First-principles data

LAK on r2SCAN geometries run on amorphous Ga-Zn mixed oxide with a molar Ga-to-Zn ratio of 2:1, O atom (bonded to 3 Ga; 2.78 Å from the defect) at interstitial H (charge -1; as H on metal; nearest metals Zn at 1.7 Å, Ga at 1.7 Å, Ga at 2.8 Å, Ga at 3.0 Å and Ga at 3.4 Å) (remark: such values missed their lab check; a learned potential made the glass; usually not the lowest form at this charge) finished: ¹⁷O NMR quadrupolar coupling parameter C_Q = 5.62 MHz
HSE06 on r2SCAN geometries run on amorphous mixed oxide of indium, gallium and zinc in the atomic proportions 2:1:3, O atom (bonded to 1 In and 2 Ga; 3.41 Å from the defect) at an O vacancy holding one H (charge -1; as H on metal; the missing O was bonded to 2 In and 1 Ga; nearest metals In at 1.9 Å, Ga at 1.9 Å, In at 2.4 Å, Zn at 2.6 Å and Zn at 3.3 Å) (remark: such values missed their lab check; a learned potential made the glass; it may ionize in a larger cell; metals trap two of the electrons, and in HSE06 such forms are almost never as stable as charge +1) finished: ¹⁷O NMR quadrupolar coupling parameter C_Q = 3.80 MHz
HSE06 on r2SCAN geometries run on amorphous Ga-Zn oxide (Ga:Zn = 1:2), O atom (bonded to 1 Ga and 3 Zn; to 1 Ga and 2 Zn without the defect; 2.70 Å from the defect) at an O vacancy holding two H (charge 0; as two H on metals; the missing O was bonded to 2 Ga and 1 Zn; nearest metals Zn at 1.7 Å, Ga at 2.3 Å, Ga at 2.3 Å, Zn at 3.4 Å and Ga at 3.4 Å) (remark: such values missed their lab check; a learned potential made the glass) finished: ¹⁷O NMR quadrupolar coupling parameter C_Q = 2.11 MHz
r2SCAN run on amorphous In-Zn mixed oxide with a molar In-to-Zn ratio of 1:5, O atom (bonded to 1 In and 3 Zn; 1.69 Å from the defect) at interstitial H (charge +1; as a hydroxyl; nearest metals Zn at 2.4 Å, Zn at 2.4 Å, Zn at 2.5 Å, Zn at 2.6 Å and Zn at 2.7 Å) (remark: such values missed their lab check; a learned potential made the glass; includes a lasting rearrangement of the glass) finished: ¹⁷O NMR quadrupolar coupling parameter C_Q = 0.80 MHz, asymmetry ηQ of the quadrupole coupling tensor = 0.34